Computed values

MgBeO₂ in I4̄2d, #122, (102)-oriented surface
functional: r²SCAN+rVV10
γ_surf: 1.57 J m-2

LiCa₂NiN₂ in Pmmm, #47
functional: r2SCAN meta-GGA
G-modulus: 46 GPa
Young's modulus E: 117 GPa

GaO in P42/m
functional: DD-r²SCANH with spin-orbit coupling
energy by which the lowest direct gap exceeds the band gap with the DD-r2SCANH functional: 0.36 eV

BaNi3P7 in Imm2
functional: r2SCAN meta-GGA
mass per unit volume: 4.19 g cm⁻³
energy relative to competing phases: 282 meV atom⁻¹
cohesive energy: 3.94 eV/atom
electronic density of states at the Fermi level N(EF): 0.30 per eV per atom